Q: What does MN15-L give for CsMnC3N3 [#225]?
A: The magnetic moment is 0.12 μB per atom.

Q: What does PBEsol give for NaZnCdInS4 [P1] (P1 order with 80% unlike pairs) (remark: doubtful: it relaxed to a cell whose proportions differ from the given one's by over 8%)?
A: The enthalpy of formation is -0.73 eV atom⁻¹.

Task: estimate the rVV10 result for C6H4BCl3N2S [C2/m] (remark: without LO-TO splitting).
Answer: top zone-centre optical mode 3158 cm^-1

Task: estimate the PET-MAD-S 1.6 (machine-learned potential) result for Zr5As4 [#193].
Answer: Voigt–Reuss–Hill shear modulus 61.43 GPa, Young's modulus (Voigt–Reuss–Hill average) 157.9 GPa, C11 230.0 GPa, C12 73.25 GPa, C13 88.20 GPa and C33 157.9 GPa